Q: What does rev-vdW-DF2 give for the band of the O-H stretch of weakly hydrogen-bonded OH bonded to Si (the higher in wavenumber of 2 such; 2 modes per cell) at the reacting site before the step O-H* + SiMe3(NC4H8) → O-SiMe2(NC4H8)* + CH4 on low-cristobalite SiO2(101) (single-silanol coverage: 4.9 nm⁻²) (slab model with a cell area of 1.6 nm²) (remark: not checked against measurements)?
A: The out-of-plane IR intensity per cell is 5.5 km/mol.